| Compound | Space group | Functional | Remark | Mixing energy relative to LaCrF6 and LaCrCl6 in the Fm-3m structure [meV atom⁻¹] |
|---|---|---|---|---|
| LaCrCl2F4 | I4/mmm | DFT (PBEsol) | doubtful: the cell and its end members may not have kept one structure | -3.123 |
| LaCrCl5F | I4mm | PBEsol+U | doubtful: the cell and its end members may not have kept one structure | -4.503 |